Q: What does r²SCAN+rVV10 give for a film of ZnS (110) [F4̄3m] on GeSe (001) [Pnma]?
A: The interface separation energy is 0.39 J/m², the shortest film–substrate distance is 2.67 angstrom and the dipole potential step across the interface is 0.70 eV.

Task: estimate the r²SCAN+rVV10 result for Fm-3m Pt(111) on P-31m Ta2N(11-2-1).
Answer: interface separation energy 5.36 J/m², shortest film–substrate distance 2.52 angstrom and work function of Pt minus that of Ta₂N 1.49 eV

Q: What does r²SCAN+rVV10 give for a film of ZnTe (100) [F4̄3m] on YInO₃ (101̄0) [P6₃cm]?
A: The interface separation energy is 1.09 J/m², the shortest film–substrate distance is 1.92 angstrom and the dipole potential step across the interface is 1.34 eV.

Q: What does r²SCAN+rVV10 give for a film of HfN (100) [Fm3̄m] on CuPN₂ (101) [I4̄2d] (remark: this method failed a lab check: work of separation)?
A: The interface separation energy is 2.71 J/m².

Q: What does r²SCAN+rVV10 give for a film of YSi₂ (001) [I4₁/amd] on Ga₂AsP (001) [P4̄m2] [zincblende (100)] (remark: this method failed a lab check: work of separation)?
A: The interface separation energy is 1.64 J/m².

Task: estimate the r²SCAN+rVV10 result for F-43m CdS(110) on I41/amd ScVO4(101).
Answer: interface separation energy 0.52 J/m², shortest film–substrate distance 2.31 angstrom and dipole potential step across the interface 1.06 eV

Task: estimate the r²SCAN+rVV10 result for I4/mmm VNi3(001) on I4/mmm ZrAl3(001).
Answer: interface separation energy 4.63 J/m², shortest film–substrate distance 2.34 angstrom and work function of VNi₃ minus that of ZrAl₃ 0.31 eV

Task: estimate the r²SCAN+rVV10 result for a film of LuMg (100) [Pm3̄m] on La (100) [Fm3̄m].
Answer: interface separation energy 2.16 J/m², shortest film–substrate distance 3.61 angstrom and work function of LuMg minus that of La 0.42 eV

Q: What does r²SCAN+rVV10 give for a film of RuAl (100) [Pm3̄m] on BaNiO₃ (112̄0) [P6₃/mmc] (remark: this method failed a lab check: work of separation)?
A: The interface separation energy is 3.04 J/m².

Task: estimate the r²SCAN+rVV10 result for P63/mmc Al5C3N(0001) on Cmcm InVO4(010).
Answer: interface separation energy 1.14 J/m², shortest film–substrate distance 1.89 angstrom and dipole potential step across the interface -2.48 eV

Task: estimate the r²SCAN+rVV10 result for an Au (001) coating on LaGaO₃ (120) (orthorhombic perovskite type) (remark: this method failed a lab check: a work of adhesion's change between two substrates).
Answer: work of interfacial separation per unit area 0.93 J/m², work of adhesion Wad (at most 2γ_metal) 0.93 J/m² and Young contact angle θY 110 °

Task: estimate the r²SCAN+rVV10 result for Pm-3m RbCaF3(100) on Pnma SrIn2O4(001).
Answer: interface separation energy 1.31 J/m², shortest film–substrate distance 2.34 angstrom and dipole potential step across the interface -1.53 eV

Task: estimate the r²SCAN+rVV10 result for I4/mmm CaO2(001) on Amm2 BaTiO3(100).
Answer: interface separation energy 0.74 J/m², shortest film–substrate distance 1.93 angstrom and dipole potential step across the interface -0.01 eV

Q: What does r²SCAN+rVV10 give for a film of TaSb₂ (001) [C2/m] on SrTiO₃ (100) [Pm3̄m] (remark: this method failed a lab check: work of separation)?
A: The interface separation energy is 2.08 J/m².

Task: estimate the r²SCAN+rVV10 result for a film of NbRh₃ (100) [Pm3̄m] on CdS (100) [F4̄3m] (remark: this method failed a lab check: work of separation).
Answer: interface separation energy 2.68 J/m²

Q: What does r²SCAN+rVV10 give for Al(111) on MoO2(100) (tugarinovite structure) (remark: this method failed its lab check)?
A: The work of interfacial separation per unit area is 1.76 J/m² and the work of adhesion Wad (at most 2γ_metal) is 1.76 J/m².

Task: estimate the r²SCAN+rVV10 result for Sb(0001) on B-ended YB2(0001) (aluminium diboride structure) (remark: this method failed its lab check).
Answer: work of interfacial separation per unit area 1.60 J/m², work of adhesion Wad (at most 2γ_metal) 0.60 J/m² and Young contact angle θY 0 °

Task: estimate the r²SCAN+rVV10 result for Pm-3m SmRh(110) on Fm-3m RbH(110) (remark: this method failed a lab check: work of separation).
Answer: interface separation energy 0.87 J/m²

Q: What does r²SCAN+rVV10 give for a film of CaAgP (101̄0) [P6̄2m] on GaAs (111)B [F4̄3m]?
A: The interface separation energy is 1.80 J/m² and the shortest film–substrate distance is 2.35 angstrom.

Q: What does r²SCAN+rVV10 give for a film of PbZrO₃ (011) [Pbam] on ScAlN₂ (100) [Pmc2₁] [wurtzite (11-20)]?
A: The interface separation energy is 1.91 J/m², the shortest film–substrate distance is 1.96 angstrom and the dipole potential step across the interface is 1.94 eV.

Q: What does r²SCAN+rVV10 give for a Tl (0001) coating on TaC (110) (rock salt type)?
A: The work of interfacial separation per unit area is 1.94 J/m², the work of adhesion Wad (at most 2γ_metal) is 0.94 J/m², the Young contact angle θY is 0 ° and the interfacial distance is 2.28 angstrom.

Task: estimate the r²SCAN+rVV10 result for I4/mcm RbN3(001) on Fm-3m Na2Te(111).
Answer: interface separation energy 0.31 J/m², shortest film–substrate distance 2.33 angstrom and dipole potential step across the interface -1.30 eV

Task: estimate the r²SCAN+rVV10 result for a film of ZrSe₃ (001) [P2₁/m] on HfSiO₄ (101) [I4₁/amd].
Answer: interface separation energy 0.51 J/m², shortest film–substrate distance 2.97 angstrom and dipole potential step across the interface -0.56 eV

Q: What does r²SCAN+rVV10 give for a film of La₂Si₂O₇ (011) [P2₁/c] on WS₂ (0001) [P6₃/mmc]?
A: The interface separation energy is 0.34 J/m², the shortest film–substrate distance is 3.11 angstrom and the dipole potential step across the interface is -0.46 eV.